Computed values

Ga₂Te₄Se (space group C2/m, No. 12) / PET-OMAD-S+D3(BJ) (machine-learned potential) / average volume per atom 26.9 Å³ per atom
Sc₄In₂O (space group I4/mmm, No. 139) / SevenNet-0 (machine-learned potential) (remark: doubtful: it relaxed to a cell whose proportions differ from the given one's by over 8%) / single-crystal elastic constant C44 0.72 GPa / polycrystalline Poisson's ratio ν (Hill average) 0.429 / longitudinal sound speed in the polycrystalline material 4.445 km s⁻¹ / S-wave velocity of the polycrystalline material 1.566 km s⁻¹ / Debye temperature derived from elastic moduli 191.3 K
RuCo2Al, (110) film, about 8 Å thick / HSE06 / near-Fermi-level density of states (DOS, window half-width ≈ 0.2 eV) 0.382 states/eV per atom / electron spin polarization in an energy window around E_F -19.98 % / maximum atom-resolved spin moment 2.001 μ_B
Be₂ZnTe₃ (space group Cc, No. 9), neutral Be vacancy (site 2 of 2), 36-atom simulation cell / LDA (remark: doubtful) / total spin moment per cell 0.422 μ_B / maximum atom-resolved spin moment 0.045 μ_B
Zr₂ZnAl (space group Amm2, No. 38), (010) face, film 10.1 angstroms in thickness / r²SCAN+rVV10+SOC / E_vac − E_F 3.36 eV
ZnTa₂SO₅ (space group P1, No. 1), intermediate pair / r²SCAN+SOC / theoretical widest gap in the density of states around E_F 2.715 eV / theoretical occupied-unoccupied gap 2.715 eV
MnFe₂CoNi₂ (space group P4/mmm, No. 123), (110) face, film 5.2 angstroms in thickness / GGA-PBEsol / mean nearest-neighbour (NN) spacing 2.445 angstrom / vertical distance between the film's topmost and bottommost nuclei 4.074 angstrom / shortest interatomic distance 2.415 angstrom
CsCl-type TiRu, Y substituting for Ti, on 1 of 16 sublattice sites / r²SCAN+rVV10+SOC / ΔE_sub 1.92 eV
In5GaP6 (space group Cm) / r²SCAN / a-axis lattice constant 17.98 angstrom / lattice parameter b 4.121 angstrom / c-axis length 8.251 angstrom
Cs2AgPbCl6 (space group I4/m), neutral Ag-on-Cl antisite, 40-atom cell / HSE12s / near-Fermi-level density of states (DOS, window half-width ≈ 0.4 eV) 0.127 states/eV per atom
Cd₃NiAu₂ (space group P4/mmm, No. 123) / r²SCAN / average volume per atom 17.5 Å³ per atom
Mg₂Ta₂Ir₃ (space group R3̄m, No. 166), Pt substituting for Ir (11-fold site), on 1 of 12 sublattice sites / rev-vdW-DF2 (remark: doubtful: it includes the strain energy of another functional's geometry) / ΔE_sub -0.19 eV
Ca3Cu2Zn2P4 (space group P-3m1), neutral Zn-on-Ca antisite (next to 6 Cu and 6 P), 33-atom cell / HSE06 (remark: doubtful) / theoretical widest gap in the density of states around E_F 0.357 eV
Ba2P (space group Fd-3m), (001) surface, 16.4 Å film / PBEsol+D3(BJ)-ATM / E_vac − E_F 2.29 eV
Sn₂GeSi₂ (space group P1, No. 1), Ga substituting for Sn (site 2 of 4), on 1 of 12 sublattice sites / r²SCAN (remark: doubtful) / ΔE_sub -0.06 eV
Al₂SiTe (space group I4̄2d, No. 122) / WC / average volume per atom 26.2 Å³ per atom
Sr₂RuAlO₆ (space group Fm3̄m, No. 225) / revTPSS (remark: not the ground state; doubtful: the moment doesn't fit the electron count, so bands are partly filled on this k-mesh) / maximum atom-resolved spin moment 1.841 μ_B
TaPd2 (space group Immm), (100) surface, 7.1 Å film / HISS+SOC / E_vac − E_F 4.48 eV
CuAu₃InSb (space group R3m, No. 160) / r²SCAN / E_f 0.03 eV atom⁻¹
LiCu₂TaSe₄ (space group P4̄2m, No. 111), Hf substituting for Ta, on 1 of 4 sublattice sites / HSE06 (remark: doubtful: it includes the strain energy of another functional's geometry) / ΔE_sub 0.19 eV
MgZn3O4 (space group Pm), N substituting for O (site 4 of 4), 6.25% N / GGA-PBEsol / total spin moment per cell 0.999 μ_B / maximum atom-resolved spin moment 0.324 μ_B
lead hexafluorozirconate (PbZrF₆), film with its surfaces parallel to the (110) planes, ≈9 Å thick, F → Cl substitution at the outermost F sites / r²SCAN / E_vac − E_CBM 3.47 eV
Ir₃Pt (space group P4/mmm, No. 123), Ni substituting for Pt, on 1 of 8 sublattice sites / PBEsol+DMFT / long-time d-shell moment in the paramagnet (maximum over sites) 0.298 μ_B / maximum short-time (τ = 0) d-shell moment 1.060 μ_B
AlGeP (space group P3m1), (11-20) surface, 5.9 Å film / r²SCAN / E_surf 1.12 J/m2
GdPdAl, film with its surfaces parallel to the (101̄0) planes, ≈12 Å thick, Gd → Y substitution at the outermost Gd sites / HSE06 / theoretical band gap 0.00 eV
Sr2Pd4PAs3 (space group P-4m2) / r²SCAN / a-axis lattice constant 4.417 angstrom / c-axis length 10.02 angstrom
Mo₂As₃ (space group P2₁/m, No. 11), (100) face, film 12.0 angstroms in thickness / GGA-PBEsol / near-Fermi-level density of states (DOS, window half-width ≈ 0.2 eV) 0.382 states/eV per atom
Na4GaI5 (space group C2/m), (100) surface, 13.1 Å film / HISS / E_vac − E_CBM 1.94 eV
MoCo₂Al (space group Fm3̄m, No. 225), (110) face, film 8.2 angstroms in thickness / GGA-PBEsol / E_surf 2.22 J/m2
Ba₂Bi₂O₂Te₃ (space group C2/m, No. 12), neutral Ba vacancy, 27-atom cell, chemical potentials of the pure elements / LDA (remark: doubtful: it includes the strain energy of another functional's geometry) / ΔE_f 6.91 eV
Ti11SbAl4C8 (space group Pm), close pair / PET-OMat-S (machine-learned potential) / binding energy E_b of the defect pair (negative for attraction) 0.072 eV
YPt₅As (space group P4/mmm, No. 123), Sn substituting for As, on 1 of 4 sublattice sites / GGA-PBEsol / near-Fermi-level density of states (DOS, window half-width ≈ 0.4 eV) 0.220 states/eV per atom